Computed values

ordered In₀.₂₅Ga₀.₇₅As [#8]
functional: HISS
theoretical E_gap: 1.2 eV
measured: In0.25Ga0.75As (alloy, F-43m): band gap = 1.18 eV (film, strained on GaAs, optical measurement)

Ru₂PtAl₃ [#65]
functional: DFT-r2SCAN
theoretical E_gap: 0.0 eV

scheelite-type BaMoO₄ [#88]
functional: SOGGA11
theoretical E_gap: 4.3 eV
measured: optical gap = 4.5 eV (scheelite, powder, ball-milled 5 h at 500 rpm, crystallite size 24 nm, UV-Vis absorption)

ordered Ge₀.₁₂₅Si₀.₈₇₅ [#25]
functional: B1WC
theoretical E_gap: 1.2 eV

ordered Mg₀.₅Zn₀.₅S [#8]
functional: evGW@r2SCAN
theoretical E_gap: 4.8 eV

ordered K₁.₅Na₀.₅Mo₀.₅W₀.₅O₄ [#156], +0.5% [112̄0] uniaxial strain
functional: SOGGA
theoretical E_gap: 4.6 eV

KCaAs [#129]
functional: DFT-HSE06
theoretical E_gap: 2.1 eV

HfGeO4 [I41/amd]
functional: DFT-HSE06
theoretical E_gap: 6.2 eV

In2Al2P3Sb [Amm2]
functional: DFT-HSE06
theoretical E_gap: 1.3 eV

BiGaO₃ [#54]
functional: DFT-HSE06
theoretical E_gap: 3.1 eV

SrPbCu₂P₂ [#164], lattice parameters set to SrPbCu₂As₂ values
functional: DFT-r2SCAN
theoretical E_gap: 0.0 eV

γ-InSe [#160]
functional: TPSSh
theoretical E_gap: 1.0 eV
measured: band gap = 1.32 eV (rhombohedral, indirect)